Simulation summary

We ran r2SCAN on a Zn atom (neighbours O at 1.89, 1.91, 1.99 and 2.14 Å; nearest metal Zn at 2.83 Å; 2.48 Å from the defect) at an O vacancy (charge +2; the missing O was bonded to 1 In and 2 Zn; nearest metals In at 2.2 Å, Zn at 2.4 Å, Zn at 2.5 Å, Ga at 2.7 Å and Ga at 2.8 Å) in amorphous InGaZnO4 (remark: such values missed their lab check; a learned potential made the glass) and found that its ⁶⁷Zn C_Q is 28.2 MHz and its electric field gradient asymmetry parameter is 0.25.

We ran LAK on r2SCAN geometries on a Zn atom (bonded to 4 O; 3.36 Å from the defect) at an O vacancy (charge +2; the missing O was bonded to 4 Zn; nearest metals Zn at 2.2 Å, Zn at 2.3 Å, Zn at 2.5 Å, Zn at 2.6 Å and Zn at 2.7 Å) in amorphous InGaZnO_x (In/Ga/Zn molar ratio 1/3/6) (remark: such values missed their lab check; a learned potential made the glass) and found that its ⁶⁷Zn C_Q is 21.4 MHz.

When a Zn atom (bonded to 4 O; 2.49 Å from the defect) at an O vacancy holding one H (charge +1; as H on metal; the missing O was bonded to 1 In and 3 Zn; nearest metals Zn at 1.7 Å, In at 2.1 Å, Zn at 2.2 Å, Zn at 2.5 Å and Zn at 3.1 Å) in amorphous InZnO_x (In/Zn = 1/3) is calculated with LAK on r2SCAN geometries (remark: such values missed their lab check; a learned potential made the glass; the sign means little, as η is near 1), the ⁶⁷Zn C_Q is 18.9 MHz.

We ran r2SCAN with semicore states on a Zn atom (bonded to 5 O at 2.01 to 2.13 Å) in amorphous In-Ga-Zn oxide (In:Ga:Zn = 2:1:1) (defect-free, quenched sample 1) (remark: such values missed their lab check; a learned potential made the glass) and found that its ⁶⁷Zn C_Q is -12.9 MHz.

We ran LAK on r2SCAN geometries on a Zn atom (bonded to 4 O at 1.91 to 1.96 Å) in amorphous InGaZnO_x (In/Ga/Zn molar ratio 2/2/1) (non-defective cell, melt-quench realization 6) (remark: such values missed their lab check; a learned potential made the glass; the sign means little, as η is near 1) and found that its ⁶⁷Zn C_Q is 6.1 MHz.

When a Zn atom (bonded to 3 O and 1 H; to 4 O without the defect; 1.75 Å from the defect) at an O vacancy holding one H (charge +1; as H on metal; the missing O was bonded to 4 Zn; nearest metals Zn at 1.8 Å, Zn at 2.0 Å, Zn at 2.5 Å, Zn at 3.0 Å and Ga at 3.0 Å) in amorphous GaZnO_x (Ga/Zn = 1/2) is calculated with HSE06 on r2SCAN geometries (remark: such values missed their lab check; a learned potential made the glass), the ⁶⁷Zn C_Q is 5.5 MHz.

When a Zn atom (bonded to 4 O; 3.00 Å from the defect) at interstitial H (charge -1; as H on metal; nearest metals Zn at 1.6 Å, Ga at 2.6 Å, Zn at 2.6 Å, Zn at 3.0 Å and Ga at 3.1 Å) in amorphous GaZnO_x (Ga/Zn = 1/1) is calculated with HSE06 on r2SCAN geometries (remark: such values missed their lab check; a learned potential made the glass; usually not the lowest form at this charge; the sign means little, as η is near 1), the ⁶⁷Zn C_Q is 15.7 MHz.

We ran r2SCAN with semicore states on a Zn atom (bonded to 4 O at 1.90 to 2.12 Å) in amorphous InGaZnO_x (In/Ga/Zn molar ratio 1/1/2) (non-defective cell, melt-quench realization 3) (remark: such values missed their lab check; a learned potential made the glass) and found that its ⁶⁷Zn C_Q is -24.0 MHz.

When a Zn atom (bonded to 4 O at 1.93 to 2.00 Å) in amorphous In-Ga-Zn oxide (In:Ga:Zn = 3:1:2) (defect-free, quenched sample 1) is calculated with r2SCAN with semicore states (remark: such values missed their lab check; a learned potential made the glass), the ⁶⁷Zn C_Q is 22.8 MHz.

We ran HSE06 on r2SCAN geometries on a Zn atom (bonded to 4 O at 1.91 to 2.07 Å) in amorphous InGaZnO_x (In/Ga/Zn molar ratio 1/3/2) (non-defective cell, melt-quench realization 7) (remark: such values missed their lab check; a learned potential made the glass) and found that its ⁶⁷Zn C_Q is 24.6 MHz.

We ran HSE06 on r2SCAN geometries on a Zn atom (bonded to 4 O at 1.97 to 2.00 Å) in amorphous InGaZnO_x (In/Ga/Zn molar ratio 2/1/2) (non-defective cell, melt-quench realization 1) (remark: such values missed their lab check; a learned potential made the glass) and found that its ⁶⁷Zn C_Q is 16.3 MHz.

We ran r2SCAN on a Zn atom (bonded to 4 O at 1.91 to 2.07 Å) in amorphous In-Ga-Zn oxide (In:Ga:Zn = 5:1:6) (defect-free, quenched sample 2) (remark: such values missed their lab check; a learned potential made the glass) and found that its ⁶⁷Zn C_Q is 30.9 MHz and its electric field gradient asymmetry parameter is 0.42.

When a Zn atom (bonded to 5 O; to 4 O without the defect; 3.99 Å from the defect) at an O vacancy holding one H (charge +1; as H on metal; the missing O was bonded to 2 In and 2 Zn; nearest metals Zn at 2.0 Å, Zn at 2.1 Å, In at 2.1 Å, In at 2.4 Å and Zn at 3.4 Å) in amorphous In-Zn oxide (In:Zn = 1:2) is calculated with LAK on r2SCAN geometries (remark: such values missed their lab check; a learned potential made the glass), the ⁶⁷Zn C_Q is -15.8 MHz.

When a Zn atom (bonded to 5 O; to 4 O without the defect; 2.36 Å from the defect) at interstitial H (charge -1; as a hydroxyl; nearest metals Zn at 2.4 Å, Zn at 2.4 Å, Ga at 2.5 Å, Zn at 2.6 Å and Ga at 2.8 Å) in amorphous In-Ga-Zn oxide (In:Ga:Zn = 4:2:3) is calculated with HSE06 on r2SCAN geometries (remark: such values missed their lab check; a learned potential made the glass; it may ionize in a larger cell; metals trap two of the electrons, and in HSE06 such forms are almost never as stable as charge +1; the sign means little, as η is near 1), the ⁶⁷Zn C_Q is 32.7 MHz.